DFT results

Calculations on Y6AuAg5 [P2/m] with DFT-PBEsol (remark: doubtful: it relaxed to a cell whose proportions differ from the given one's by over 8%) yield a bulk modulus B_0 of 79 GPa.

Calculations on Ba3GeO [Pm-3m] with MACE-MPA-0 (machine-learned potential) yield a bulk modulus B_0 of 41 GPa.

Calculations on CuAg5Al9 [C2] with PET-OMAD-S (machine-learned potential) yield a bulk modulus B_0 of 98 GPa.

Calculations on CsRbLiCdF6 [F-43m] with SevenNet-0 (machine-learned potential) yield a bulk modulus B_0 of 33 GPa.

Calculations on Ca2HgBr6 [#12] with rVV10 yield a bulk modulus B_0 of 19 GPa.

Calculations on CdSb2 [#164] with PET-MAD-S 1.6 (machine-learned potential) yield a bulk modulus B_0 of 42 GPa.

Calculations on VPdAu [#107] with MACE-MPA-0 (machine-learned potential) yield a bulk modulus B_0 of 138 GPa.

With rVV10, we obtain for MoReS3Te [#31] a bulk modulus B_0 of 48 GPa.

Calculations on Y6As2P3Bi [#5] with PET-OMAD-S (machine-learned potential) yield a bulk modulus B_0 of 80 GPa.

With DFT-r2SCAN, we obtain for ordered HfIn0.5Al0.5 [#123] a bulk modulus B_0 of 112 GPa.

Calculations on YRh2Zn2 [#127] with MACE-MPA-0 (machine-learned potential) yield a bulk modulus B_0 of 127 GPa.

With DFT-PBEsol, we obtain for ordered Ba0.5Sr0.5Ag4Zn [#187] a bulk modulus B_0 of 72 GPa.